Calculated properties

| Formula | Space group | Case | Functional | Remark | Result |
|---|---|---|---|---|---|
| In2Ga3AlN6 | P3m1 | +1.6% (11-20) biaxial strain | DFT (PBE) | doubtful: the gap is so narrow that the bands may be inverted | harmonic average of the effective mass of holes over crystal directions 0.298 m_e |
| InGaAs2 | Cm | Cm-ordered, unlike-pair fraction 44% | DFT (r2SCAN) | - | calculated density 5.423 g cm⁻³; mean nearest-neighbour (NN) spacing 2.500 Å; unit-cell edge length a 21.67 Å; unit-cell parameter b 4.165 Å; lattice parameter c 7.217 Å; β (conventional cell) 109.4 ° |
| Mo2SeTe3 | P3m1 | - | DFT-LDA | - | calculated Eg 0.55 eV |
| SiO2 | P6222 | - | non-SCC DFTB (tight binding) | - | energy per atom referenced to the I4/mmm structure -16.77 meV atom⁻¹ |